Computed values

compound & space group & case & functional & remark & result & experiment \\
\hline
iron & Fm$\bar{3}$m & (0 0 1) surface plane, 13.6-Å-thick slab & DFT (PBE) & doubtful & DOS within ~0.2 eV of E$_{F}$ 1.903 states/eV per atom & - \\
FeSb & P63/mmc & - & DFT (PBE) & - & DOS within ~0.2 eV of E$_{F}$ 0.933 states/eV per atom; average Fermi velocity 3.088 10⁵ m/s; spin polarization around the Fermi energy -45.57 %; highest spin magnetic moment among all atomic sites 1.334 μB & - \\
Ag2Cu2Al & R3m & (11-20) surface, 7.0 Å film & DFT (PBE) & doubtful & DOS within ~0.2 eV of E$_{F}$ 0.245 states/eV per atom & - \\
S1 Sn1 Te1 & P3m1 & sheet, layer count 3 & r2SCAN+D3(BJ) & - & DOS within ~0.2 eV of E$_{F}$ 0.238 states/eV per atom & - \\
Fe1 Ni1 & R$\bar{3}$m & - & DFT (PBE) & - & DOS within ~0.2 eV of E$_{F}$ 0.909 states/eV per atom; average Fermi velocity 3.441 10⁵ m/s; spin polarization around the Fermi energy -62.23 %; highest spin magnetic moment among all atomic sites 2.551 μB & Fe0.5Ni0.5 (alloy, Fm-3m): ordered moment 2.6 μB (for Fe, neutron diffraction and magnetometry) \\
Pt1 Ru1 & P$\bar{6}$m2 & - & PBEsol+SOC & - & DOS within ~0.2 eV of E$_{F}$ 1.357 states/eV per atom; average Fermi velocity 3.417 10⁵ m/s & - \\
NbWSi4 & C2/m & (100) surface, 16.1 Å film & rev-vdW-DF2 & - & DOS within ~0.2 eV of E$_{F}$ 0.460 states/eV per atom & - \\
Ge1 Mn1 Pd1 & P$\bar{6}$2m & - & DFT (PBE) & - & DOS within ~0.2 eV of E$_{F}$ 0.310 states/eV per atom; spin polarization around the Fermi energy -37.43 %; highest spin magnetic moment among all atomic sites 3.283 μB & - \\
As1 Mn2 P1 & Pmc2$_{1}$ & - & DFT (PBEsol) & - & DOS within ~0.2 eV of E$_{F}$ 0.518 states/eV per atom; spin polarization around the Fermi energy -53.73 %; highest spin magnetic moment among all atomic sites 1.573 μB & - \\
As1 Ge1 P1 Zn1 & R3m & (11$\bar{2}$0) surface plane, 6.0-Å-thick slab & DFT (PBE) & - & DOS within ~0.2 eV of E$_{F}$ 0.415 states/eV per atom & - \\
WC-type tantalum carbide & - & (11$\bar{2}$0) surface plane, 9.2-Å-thick slab & DFT (PBE) & - & DOS within ~0.2 eV of E$_{F}$ 0.546 states/eV per atom & - \\
Mo1 W2 & I4/mmm & (0 0 1) surface plane, 14.2-Å-thick slab & optB88-vdW & - & DOS within ~0.2 eV of E$_{F}$ 0.838 states/eV per atom & - \\
Mo1 Re1 S2 Se2 & Cm & sheet, layer count 2 & DFT (PBEsol) & - & DOS within ~0.2 eV of E$_{F}$ 0.430 states/eV per atom & - \\
Co1 Fe5 Ni4 & P2/m & (1 1 0) surface plane, 8.5-Å-thick slab & DFT (PBEsol) & - & DOS within ~0.2 eV of E$_{F}$ 0.973 states/eV per atom; spin polarization around the Fermi energy -54.95 %; highest spin magnetic moment among all atomic sites 2.894 μB & - \\
N3 Ti2 V1 & I4/mmm & - & r2SCAN+rVV10 & - & DOS within ~0.2 eV of E$_{F}$ 0.521 states/eV per atom & - \\
Mo1 Nb1 Se4 & Cm & sheet, 1L & r2SCAN+D3(BJ) & - & DOS within ~0.2 eV of E$_{F}$ 0.543 states/eV per atom & - \\
Nb1 Te4 W1 & Cm & sheet, layer count 2 & DFT-LDA & - & DOS within ~0.2 eV of E$_{F}$ 0.567 states/eV per atom & - \\
C1 N3 Ta2 W2 & Imm2 & (1 0 0) surface plane, 5.8-Å-thick slab & r2SCAN meta-GGA & - & DOS within ~0.2 eV of E$_{F}$ 0.451 states/eV per atom & - \\
Bi1 In1 Ir1 & F$\bar{4}$3m & (1 1 0) surface plane, 11.4-Å-thick slab & DFT (PBE) & - & DOS within ~0.2 eV of E$_{F}$ 0.541 states/eV per atom & - \\
B2 Co1 Fe1 & Pmc2$_{1}$ & (0 1 0) surface plane, 7.8-Å-thick slab & DFT (PBEsol) & - & DOS within ~0.2 eV of E$_{F}$ 0.778 states/eV per atom; spin polarization around the Fermi energy -36.09 %; highest spin magnetic moment among all atomic sites 2.114 μB & - \\
PtAu5 & C2/m & (100) surface, 7.1 Å film & DFT (PBE) & - & DOS within ~0.2 eV of E$_{F}$ 0.443 states/eV per atom & - \\
TiAg3 & Pm-3m & - & DFT-LDA & - & DOS within ~0.2 eV of E$_{F}$ 1.412 states/eV per atom; spin polarization around the Fermi energy 52.77 %; highest spin magnetic moment among all atomic sites 1.420 μB & - \\
pyrite copper disulfide & - & (0 0 1) surface plane, 8.6-Å-thick slab & DFT (PBE) & - & DOS within ~0.2 eV of E$_{F}$ 0.539 states/eV per atom & - \\
lithium osmate & R$\bar{3}$c & - & r2SCAN meta-GGA & - & DOS within ~0.2 eV of E$_{F}$ 0.530 states/eV per atom & - \\